Simulation summary

(111) L12 Ni₃Mn surface (No. 221), 4.0 Å film by PW91 -> E_vac − EF 4.50 eV
(110) HfZr₂N₃ surface (No. 139), 9.2 Å film by rev-vdW-DF2 -> E_vac − EF 2.49 eV
CoNiCdGe (P4mm), (110) surface, 8.0 Å film by DFT (LDA) -> E_vac − EF 4.67 eV
(010) PtCu₂ surface (No. 11), 5.4 Å film by DFT (PBEsol) -> E_vac − EF 4.91 eV
(111) Ru₃Pt surface (No. 221), 4.4 Å film by DFT (PBE) -> E_vac − EF 5.25 eV
(001) Nb₂Mo₃ surface (No. 12), 13.7 Å film by optB88-vdW -> E_vac − EF 4.00 eV
1T-titanium diselenide, freestanding sheet, 3 layers by DFT (LDA) -> E_vac − EF 5.49 eV
(010) IrNiGe₂ surface (No. 11), 3.6 Å film by DFT (PBEsol) -> E_vac − EF 4.69 eV
VNi₂, thin film exposing the (001) face, about 8 Å thick by DFT (r2SCAN) -> E_vac − EF 4.94 eV
(100) ordered Ta₀.₅Nb₀.₅N surface (No. 44), 10.1 Å film by DFT (LDA) -> E_vac − EF 4.75 eV
(001) niobium disulfide surface (No. 136), 4.9 Å film by vdW-DF-C09 -> E_vac − EF 4.71 eV
(001) Ni₃Cd₂Sn₂ surface (No. 12), 14.7 Å film by optB88-vdW -> E_vac − EF 4.17 eV
(010) ordered NbAs₀.₅P₀.₅ surface (No. 44), 5.1 Å film by DFT (PBEsol) -> E_vac − EF 4.46 eV
(111) NiCu₂ surface (No. 225), 12.7 Å film by DFT (PBE) -> E_vac − EF 4.98 eV
(11-20) CoCu surface (No. 187), 8.6 Å film by optB86b-vdW -> E_vac − EF 4.68 eV
(100) WGeSi surface (No. 65), 9.2 Å film by DFT (r2SCAN) -> E_vac − EF 4.39 eV